crystal & space group & system & theory & result \\
\hline
NaGaGeO4 & Pnma & - & HSE06 & net magnetic moment 0.00 μB/atom \\
TiMo$_{2}$C$_{2}$ & #164 & - & r2SCAN & volume 11.4 Å³/atom \\
AlHf$_{7}$N$_{8}$ & #156 & - & r2SCAN & density 12.47 g/cm³; energy above competing phases 119 meV/atom; cohesive energy 7.17 eV/atom; states at Fermi level 0.28 per eV per atom \\
Na$_{5}$(CN$_{2}$)$_{2}$(N$_{3}$) & #139 & - & r2SCAN & bulk modulus 48 GPa \\
Na$_{2}$Li$_{4}$GeSbS$_{2}$ & #119 & - & r2SCAN & width of the clear window above the lowest plasmon 0.00 eV; width of the hyperbolic range of photon energy 2.51 eV; chroma C* 14; lightness L* 78; redness a* -1; yellowness b* 14 \\
AuInSiTe$_{4}$ & #5 & - & strained cells' stresses (r2SCAN) & longitudinal modulus, as AMSET was given it 24 GPa \\
LuAgMgTe$_{3}$ & #186 & temperature: 600, bands: hse06, doping: 19 & Boltzmann transport with scattering in proportion to the density of states (r2SCAN's bands fitted to HSE06's, with spin-orbit coupling) & Seebeck coefficient with 10¹⁹ electrons per cm³ at 600 K, with scattering in proportion to the density of states -465 μV/K; Seebeck coefficient with 10¹⁹ holes per cm³ at 600 K, with scattering in proportion to the density of states 302 μV/K \\
MnCu$_{7}$ & #139 & - & r2SCAN & formation energy -0.01 eV/atom \\